{"compound": "TaWS2Se2", "space_group": "P3m1", "method": "PET-OMat-S (machine-learned potential)", "remark": "doubtful: it includes the strain energy of another functional's geometry", "formation energy per atom [eV per atom]": -0.77}
{"compound": "thallium(I) metavanadate", "space_group": "R3m, No. 160", "system": "in the unit cell of TlNiO3", "method": "DFT (PBE)", "N(E) within ~0.4 eV of EF [states/eV per atom]": 0.386}